Calculated properties

Crystal & Symmetry & System & Functional & Calculated lowest direct bandgap [eV] \\
\hline
Ag4S3O3 & P1 & under biaxial strain of -1% in the (100) plane & LAK & 0.397 \\
Ba2Cu3AgO4 & C2/m & - & r²SCANh & 2.642 \\